gas-phase reaction SiH3(NEt2) → SiH2(NEt2) + H; CCSD(T)//PBE0-D3(BJ); bond-breaking enthalpy at 298 K 372.1 kJ/mol
gas-phase ion-pair formation e⁻ + Al(NMe3) → Al⁻ + NMe3⁺ + e⁻; ωB97M-V//ωB97X-D3(BJ) (remark: not checked against measurements); thermodynamic threshold (T = 0 K) 7.97 eV